PBE+D3(BJ) predicts that a sheet of VSnS2Se2 (C2/m) (2 layers) has an average DOS within approximately ±0.2 eV of the Fermi level of 0.496 states/eV per atom, an electron spin polarization in an energy window around EF of 54.86 % and a maximum spin magnetic moment on a single atom of 1.008 μB.

HSE06 predicts that monoclinic GeSiN₂O (Cm, No. 8) has a calculated direct gap Eg,dir of 5.307 eV.

PET-OMAD-S (machine-learned potential) predicts that Ga substituting for Sn in SnCdSeTe (R3m) (1 in 7) (remark: doubtful: it includes the strain energy of another functional's geometry) has a substitutional energy of 0.39 eV.

PBE predicts that the (010) surface of Ag2CuSn (P21/m) (6.9 Å film) (remark: doubtful: it includes the strain energy of another functional's geometry) has a specific surface energy of 0.74 J/m².

HSE06@PBE predicts that the (100) tetragonal ordered PbS₀.₅Se₀.₅ surface (P4/nmm, No. 129) (6.4 Å film) has an electron affinity χ of 3.83 eV.

revPBE predicts that the (001) surface of LiCu2F5 (Cmcm) (4.9 Å film) has a net magnetization of 0.00 μ_B/atom.

MS2 gives orthorhombic TiGeSi (Fdd2, No. 43) an average DOS within approximately ±0.2 eV of the Fermi level of 0.344 states/eV per atom.

WC predicts that Pb_Tl in hexagonal In₂TlNaC₂ (P6̄m2, No. 187) (1 in 4) (remark: doubtful: it includes the strain energy of another functional's geometry) has a substitutional energy of 0.29 eV.